First-principles data

C15 CaAl2 (space group Fd-3m) by r2SCAN meta-GGA → phonon-limited resistivity at 300 K along the most conductive direction (r2SCAN) 10.13 μΩ cm, resistivity anisotropy ρ$_{max}$/ρ$_{min}$ (r2SCAN) 1, r2SCAN electron-phonon resistivity at 77 K in the Ziman approximation 1.00 μΩ cm, temperature coefficient of the phonon-limited resistivity at 300 K in r2SCAN 0.39 % per K, r2SCAN Drude scattering time τ at 300 K 13.4 fs, plasma energy ħω_p (r2SCAN) 6.01 eV